Simulation summary

Formula  System  Theory  Remark  Result
Mo(NH2)(CO)4* dissociation to Mo(NH)(CO)4* and H* on the Mo/N termination of β-Mo2N(001)  -  RPBE//rev-vdW-DF2  this method puts whole depositions too far uphill; a ligand is bound by another atom than usual  reaction energy (each species adsorbed separately) 0.58 eV
non-crystalline Ta2O5  reaction Ta-O + H2S → Ta-SH + H-O of one molecule with one Ta-O bond, at one 1.9 Å bond picked as typical, with the attacked Ta bonded to 6 O, and the leaving O to 2 Ta at an angle of 141° to the bond, in the product  r²SCAN+rVV10  a learned potential made the glass; other bonds change too; the attacked bond doesn't fully break  distance from the attacked Ta to the leaving O 2.07 Å; distance from the attacked Ta to the molecule's S 2.46 Å; distance from the molecule's S to the transferred H 2.53 Å; distance from the leaving O to the transferred H 0.99 Å